Ba3GeO (Pnma) / r2SCAN / atomic volume: 31 Å³ per atom
SrMn2Sb2 (P-3m1), S_Sb defect, 1 out of 12 / PBEsol / substitutional energy: -1.2 eV
PdCo2Ge2 (P4/mbm), (1 0 0) facet, 10.2 Å slab / PBEsol / net magnetization: 0.1 μB/atom
Hf2Sn2S5Se3 (Pm), As_S defect (site 2 of 5), 1 out of 10 / HLE16 / calculated widest gap in the density of states around E_F: 0.463 eV / calculated highest occupied to lowest unoccupied eigenvalue gap: 0.000 eV
Ca2Ir3Si (R-3m), Va_Ca^0 defect, pure-element reservoirs, 24-atom supercell / PET-OMat-S (machine-learned potential) / energy of formation: 2.7 eV
ZrTa3C4 (I4/mmm), Va_Zr^0 defect, pure-element reservoirs, 32-atom supercell / r2SCAN+D3(BJ)-ATM+SOC (remark: doubtful: it includes the strain energy of another functional's geometry) / energy of formation: 5.3 eV
Ca2Pd6Si (R-3m), (0001) facet, 5.0 Å slab / HISS (remark: doubtful: it includes the strain energy of another functional's geometry) / γ_surf: 1.1 J/m²
WTi7Si5Ge3 (Pm), Va_Ti^0 defect (site 3 of 7), pure-element reservoirs, 32-atom supercell / HSE06 (remark: doubtful: it includes the strain energy of another functional's geometry) / energy of formation: 2.1 eV
aluminum orthovanadate (AlVO4) (Cmcm) / PBEsol / harmonic mean of the directional hole effective masses: 1.871 m₀ / G_VRH: 70.15 GPa / Hill-averaged Young's modulus: 174.6 GPa / Hill-averaged Poisson ratio: 0.244 / v_L (polycrystal): 7.551 km s⁻¹
Pt4AgTe8 (I-4m2) / r2SCAN / DOS near E_F (about ±0.4 eV): 0.401 states/eV per atom
La4PdPtN4 (Cmmm) / SevenNet-l3i5 (machine-learned potential) / bulk modulus B: 113 GPa
MgLa2VO6 (R-3), (11-20) facet, 5.5 Å slab / PET-OMat-S (machine-learned potential) / γ_surf: 0.8 J/m²
Sc4In2O (I4/mmm), Sc_In^0 defect, 35-atom supercell / r2SCAN / mean radial shift ⟨Δr⟩ of the defect's first neighbours (negative if inward): 0.061 Å / largest displacement of a host atom: 0.347 Å
ZrNiGe (P63mc), (11-20) facet, 8.1 Å slab / HSE06 / calculated band gap: 0.0 eV
Si4C (R-3m), (11-20) facet, 3.5 Å slab / PBEsol (remark: doubtful) / DOS near E_F (about ±0.2 eV): 0.182 states/eV per atom
Ni2PtF8 (C2/m), (0 0 1) facet, 12.5 Å slab / HSE06 (remark: not the ground state) / calculated band gap: 4.2 eV